compound & symmetry & system & method & remark & result \\
\hline
TiN(111), with a full layer of NH in the places of the next N & - & reaction N-H* + ZrCl4 → N-ZrCl3* + HCl (first ligand exchange), 0.93 nm² cell & transition-state theory on rev-vdW-DF2//r2SCAN+rVV10 & r2SCAN+rVV10 missed its lab check on barriers & log10[k(100 °C)/s⁻¹], starting from the adsorbed state 8.4; log10[k(200 °C)/s⁻¹], starting from the adsorbed state 9.3; log10[k(300 °C)/s⁻¹], starting from the adsorbed state 10.0; log10[k(400 °C)/s⁻¹], starting from the adsorbed state 10.5 \\
cubic Au & Fm$\bar{3}$m, No. 225 & S_Au at the 60° 1/2⟨110⟩ dislocation, Burgers vector 1/2⟨110⟩, line along ⟨110⟩, glide plane (111), one defect per 8.7 Å of line & r2SCAN on PBEsol geometries & this method missed its lab check in other metals & E$_{b}$ to the dislocation, positive if attractive 0.34 eV \\
Sc-doped antipolar orthorhombic Pbca HfO$_{2}$ with 12.5% Sc on the cation sites and 3.12% charge-compensating O vacancies on the O sites & - & clamped to the polar phase's (111) plane at -2% biaxial strain, in its own lowest orientation, one quasi-random Hf28Sc4O62 cell & r²SCAN & not checked against measurements & shortest pseudocubic lattice parameter 4.999 Å; middle pseudocubic lattice parameter 5.055 Å; longest cell edge in the pseudocubic setting 5.167 Å \\
inward diffusion of S at the Si/Ti-terminated Ti5Si3(0001) surface & - & 2.1 S atoms/nm², from its most stable site on the surface to that up to 2.15 Å deep & rev-vdW-DF2 & not checked against measurements & overall barrier height excluding zero-point energy 2.89 eV; ZPE(TS) − ZPE(IS) 0.01 eV; prefactor of the rate constant at 300 °C 2.7e+12 s⁻¹ \\
added Ru atom in a-Y$_{2}$O$_{3}$ & - & charge +2, mean over cells & HSE06 on r2SCAN geometries & not checked against measurements; a learned potential made the glass; may be too low, as a lower state was found; a lower path may be missing & E$_{m}$ (10 Å, from lowest-energy site) 3.45 eV \\
bare anatase TiO2(101) & - & ordered monolayer of the phosphonic acid C12H24F3O3P (R-PO(OH)2 → RPO3H* + H*, R = 12,12,12-trifluorododecyl, H* on a surface anion) & optB88-vdW on rev-vdW-DF2 geometries & this kind of calculation missed its lab check; at one density or more, protons moved, so the layer isn't quite the equation's product & surface coverage that minimizes the energy per molecule (out of 2.58, 3.45 and 3.88) 2.58 molecules/nm² \\
amorphous InGaZnO_x (In/Ga/Zn molar ratio 3/2/1) & - & Zn atom (bonded to 4 O; 2.70 Å from the defect) at interstitial H (charge -1; as H on metal; nearest metals Ga at 1.6 Å, In at 2.3 Å, Zn at 2.7 Å, In at 2.8 Å and In at 3.3 Å) & r²SCAN & not checked against measurements; a learned potential made the glass; usually not the lowest form at this charge; without the cell's charged background, about 0.2 eV higher per unit of positive charge; with the core hole its sign may differ & Zn 1s XPS binding energy shift (initial-state approximation) referenced to the mean of all Zn sites in the defect-free film -0.01 eV; initial-state ΔBE(Zn 1s) vs. the same atom without the defect 0.08 eV \\
Si & - & Ge-Pt pair ($\mathrm{Ge_{Si}}$–$\mathrm{Pt_{Si}}$), net spin 0 μB at charge 0 and 1 μB at charge -1 & r²SCAN & the spin is unsure; the pair isn't bound at some charges; this method missed its lab check & (0/-1) acceptor level above the valence band 0.73 eV; (0/-1) acceptor level below the conduction band 0.05 eV \\
amorphous TiSi2O6 & - & one He atom, at one cell's bottleneck, in a ring of 1 Ti, 7 Si and 8 O atoms, centred 1.73 Å from the nearest atom of the undisturbed glass, closest contact He to O 2.40 Å, at the transition state & r2SCAN+rVV10 & a learned potential made the glass & atoms-in-molecules (AIM) charge on helium -0.02 e; max. atomic displ. (host atoms) 0.97 Å; glass strain energy 0.08 eV \\
Ar-doped Σ17(410)[001] symmetric tilt grain boundary in fcc Cu & - & substituting on the most compressed Cu site, one solute atom per 0.79 nm² & r²SCAN & this method missed its lab check & dopant or impurity segregation energy, bulk Cu substitutional site as zero (negative if trapped) -0.16 eV \\
anatase-phase TiO$_{2}$ in which 4 Mg and 8 Sb replace Ti atoms in a cell of 12 formula units & - & lowest arrangement found, stress-free, space group Cm & HSE06 on r2SCAN+rVV10 geometries & not checked against measurements & calculated band-gap energy 2.81 eV \\
gallium phosphide GaP & - & Cd-H pair ($\mathrm{Cd_{Ga}}$–$\mathrm{H_{i}}$), in its lowest form at each charge & HSE & the pair may not be bound; it may have changed its form; not checked against measurements & charge transition level ε(0/-2) relative to the VBM at -2% biaxial strain in the (001) plane, most favorable defect orientation 1.862 eV \\
W on Ga's site with added H near the interface of amorphous Al2O3 on β-Ga2O3(-201) & - & 0.3 Å into the β-Ga2O3 from interface 1 & TASK & one site in one model; a metastable level in HSE06; includes a wider rearrangement of the stack; its depth differs with its charge; not checked against measurements & ε(-1/-2) − E$_{VBM}$(β-Ga$_{2}$O$_{3}$) 3.24 eV \\
the reaction SiH2I2* → SiH2I* + I* on Ni/Si-terminated NiSi(111) precovered with 5.2 I per nm² & - & 1.16 nm² cell & harmonic transition-state theory on rev-vdW-DF2 & this method missed its lab check on clean surfaces' barriers; the surface itself rearranges & log10(reaction probability per collision from the gas) at 300 °C, site blocking by the layer ignored -14.5 \\
Al,Cl-codoped monoclinic Hf$_{0.5}$Zr$_{0.5}$O$_{2}$ (P21/c) with Al on 6.25% of cation sites and Cl on 3.12% of anion sites & - & stress-free, one quasi-random Hf15Zr15Al2O62Cl2 cell & HSE06 on r2SCAN+rVV10 geometries & not checked against measurements & total energy difference with respect to the polar Pca2_1 polymorph -60.6 meV per formula unit \\
reaction Mo(CH2CHCH2)Cp(CO)2* + O* → Mo(CH2CHCH2)(CO)2* + cyclo[CH(O)CHCHCHCH]* on Mo(321) precovered with 10.8 O per nm² & - & 1.67 nm² cell & rev-vdW-DF2 & this method missed its lab check on clean surfaces' barriers; an adsorbed state may be short-lived; it may split as it lands; the barrier may be far too high, as the path may not begin at the reactant's lowest pose; only an estimate, as no saddle converged & activation energy relative to the separately adsorbed reactants 3.13 eV \\
the aqueous oxidation of the Si-Si bond of Si(SiH3)F2-SiH3 (a cluster model of silicon) by HO2⁻ & - & 6 further explicit waters, etchant at 1 mol/L, multistep oxidation & LC-ωPBE-D3(BJ)/SMD//B3LYP-D4 & this method missed its lab check; another of the molecules may react from a side branch more easily & activation free energy at 25 °C (largest rise from the reactants or any earlier minimum) 48.0 kJ mol⁻¹; log10 of the reaction rate per bond in 1/s from the Eyring equation at 25 °C with 1 M etchant 4.4 \\
hydroxylated m-HfO$_{2}$($\bar{1}$11) with 2.3 terminal OH, 2.3 bridging OH and 2.3 H$_{2}$O per nm² & - & C atom (bonded to 2 C and N) of intact adsorbed aniline, coverage 0.76 per nm² & PBEsol ΔSCF on r2SCAN+rVV10 geometries & not checked against measurements & C 1s core-level shift (CLS) referenced to C bonded to N and 2 C atoms in gas-phase PhNH2 -0.36 eV \\
amorphous InGaZnO_x (In/Ga/Zn molar ratio 1/3/6) & - & Zn atom (neighbours O at 1.95, 1.98 and 2.08 Å; H at 1.76 Å; nearest metal Zn at 2.82 Å; 1.76 Å from the defect) at an O vacancy holding one H (charge 0; as H on metal; the missing O was bonded to 1 Ga and 3 Zn; nearest metals Zn at 1.8 Å, Zn at 2.0 Å, Ga at 2.2 Å, Zn at 2.5 Å and Zn at 3.2 Å) & r²SCAN & a learned potential made the glass; this form is never the stable one in HSE06 & site-projected s spin magnetisation (PAW sphere) 0.005 electrons; on-site p spin magnetisation within the PAW radius 0.008 electrons; d-orbital spin population in the atom's PAW sphere 0.003 electrons \\
zinc-blende Si$_{0.5}$Ge$_{0.5}$ & F$\bar{4}$3m, No. 216 & Ga-H pair ($\mathrm{Ga_{Si}}$–$\mathrm{H_{i}}$), an ordered alloy, charge -1, spin 1/2, about Cs symmetry & PBEsol on HSE06 geometries & this charge is never the stable one; probably depends on the cell's size & summed spin population Σρ(Ga) 0.01 electrons; summed spin population Σρ(Ge) 0.36 electrons; summed spin population Σρ(H) 0.04 electrons; summed spin population Σρ(Si) 0.60 electrons \\
SiO$_{2}$(101) (α-cristobalite, 4.9 single silanols/nm²) & - & reaction O-GaEt2* + H2O2 → O-GaEt(OOH)* + C2H6 (co-reactant's ligand exchange; following O-H* + GaEt3 → O-GaEt2* + C2H6; the grafted Ga is bonded to one O and one OH of the surface), 1.63 nm² cell & transition-state theory on HSE06-D3(BJ)//r2SCAN+rVV10 & r2SCAN+rVV10 missed its lab check on barriers & base-10 log of the elementary-step rate constant, in s⁻¹, from the adsorbed initial state at 100 °C -1.4; base-10 log of the elementary-step rate constant, in s⁻¹, from the adsorbed initial state at 200 °C 1.5; base-10 log of the elementary-step rate constant, in s⁻¹, from the adsorbed initial state at 300 °C 3.4; base-10 log of the elementary-step rate constant, in s⁻¹, from the adsorbed initial state at 400 °C 4.7 \\
zircon-type HfSiO$_{4}$ & - & Sb-on-Hf substitution, net spin 1 μB at charge 0 and 0 μB at charge -1 & HISS & one charge is never the lowest (negative U); such values missed their lab check & PL band width W(0 K) for electron capture by the 0 state 0.69 eV; luminescence band width at 0 K for capture of a hole by the defect with charge -1 0.62 eV \\
hydrogen-terminated germanium (111) with one Ge-H bond per top-layer atom & - & etch step (*Ge)GeF3 + HF(g) + NH3(g) → *GeH + GeF4(g) + NH3(g) (HF breaking the last Ge-Ge back bond, with NH3 as the proton's relay; once the site has reacted with 2 HF), 1.25 nm² cell & r2SCAN+rVV10 & the saddle covers only a later part of the step & lower limit on the imaginary-mode frequency ν$_{i}$ at the saddle point 810 cm-1 \\
gaseous GaMe2 & - & name: dimethylgallium & G0W0@ωB97X-D3(BJ)//ωB97X-D3(BJ) & not checked against measurements & ionization energy of occupied level 7, counted from the highest, degenerate levels grouped 21.8 eV; ionization energy of occupied level 8, counted from the highest, degenerate levels grouped 22.2 eV; ionization energy of occupied level 9, counted from the highest, degenerate levels grouped 25.7 eV \\